First-principles data

Crystal & Symmetry & System & Functional & Result \\
\hline
Zr3Se2 & I4/mmm & - & MS-PBEl & electronic density of states near the Fermi level (within about 0.2 eV) 0.350 states/eV per atom \\
gamma-Ti3O5 & C2/c & +4.5% shear strain between [010] and [100] & GFN1-xTB (tight binding) & elastic strain energy 3.589 meV/atom; shear stress σ$_{s}$ 2.744 GPa \\
K$_{3}$AsP$_{2}$ & C2/c, monoclinic & +1.6% uniaxial strain along [100] & DD-r2SCANH & calculated electronic band gap 1.6 eV \\
CdZnSnSe4 & I-4 & - & PET-OMat-S (machine-learned potential) & mean atomic volume 28 Å3/atom \\